TASK on r²SCAN geometries gives InGaZnO$_{4}$ (space group R3m) doped with 1.4×10²¹ cm⁻³ Ta on 11.1% of the Ga sites (crystalline, separate Ga and Zn layers, periodic dopants (q = 0, site sym. m), undoped r2SCAN cell, w/o SOC) (remark: the same calculation in HSE06 missed its lab check; another form is close in energy, and other methods may prefer it) an optical effective mass along c (undoped host with as many electrons in rigid bands) of 1.08 m_e and an optical effective mass perpendicular to c (undoped host with as many electrons in rigid bands) of 0.531 m_e. LAK on r²SCAN geometries predicts that ZnO:I (P6₃mc) with [I] = 5.9×10²⁰ cm⁻³ (1.39% of O sites) (periodic charge-neutral doping, pristine r2SCAN lattice constants, SOC not included) (remark: the same calculation in HSE06 missed its lab check) has an optical effective mass along c (undoped host with as many electrons in rigid bands) of 0.389 m_e and an optical effective mass perpendicular to c (undoped host with as many electrons in rigid bands) of 0.403 m_e.